{"formula": "BaAgBi(11-20) surface", "sg": "#187", "case": "4.9 Å thick", "xc": "vdW-DF2", "remark": "doubtful: it includes the strain energy of another functional's geometry", "surface energy [J/m²]": 0.5}
{"formula": "Ir2NiO6(100) surface", "sg": "#136", "case": "4.4 Å thick", "xc": "r²SCAN", "surface energy [J/m²]": 1.9}
{"formula": "Ni3Sn2Sb", "sg": "Cmcm", "case": "(100) surface, 17.7 Å film", "xc": "LDA", "remark": "doubtful: it includes the strain energy of another functional's geometry", "surface energy [J/m²]": 1.5}
{"formula": "SrZnOTe(100) surface", "sg": "#36", "case": "4.2 Å thick", "xc": "HISS", "remark": "doubtful: it includes the strain energy of another functional's geometry", "surface energy [J/m²]": 0.5}
{"formula": "La3Sb2S(10-10) surface", "sg": "#164", "case": "3.8 Å thick", "xc": "PBEsol", "surface energy [J/m²]": 1.3}
{"formula": "LaY4P5(001) surface", "sg": "#71", "case": "10.0 Å thick", "xc": "PBEsol", "surface energy [J/m²]": 1.6}
{"formula": "RbLi2F3(100) surface", "sg": "#71", "case": "7.7 Å thick", "xc": "mBEEF", "remark": "doubtful: it includes the strain energy of another functional's geometry", "surface energy [J/m²]": 0.4}
{"formula": "Sc4RhPd2Ga", "sg": "R-3m", "case": "(10-10) surface, 5.3 Å film", "xc": "HSE06", "remark": "doubtful: it includes the strain energy of another functional's geometry", "surface energy [J/m²]": 1.5}
{"formula": "SrRh2Bi2(010) surface", "sg": "#11", "case": "9.5 Å thick", "xc": "PBEsol", "surface energy [J/m²]": 0.8}
{"formula": "Sc2PdCu", "sg": "P4/mmm", "case": "(110) surface, 4.6 Å film", "xc": "PET-OMAD-S (machine-learned potential)", "surface energy [J/m²]": 1.2}
{"formula": "Pb2SeTe", "sg": "P4/nmm", "case": "(101) surface, 8.4 Å film", "xc": "HSE06", "surface energy [J/m²]": 0.2}
{"formula": "ScAgCuIn", "sg": "F-43m", "case": "(110) surface, 6.9 Å film", "xc": "HSE06", "remark": "doubtful: it includes the strain energy of another functional's geometry", "surface energy [J/m²]": 1.2}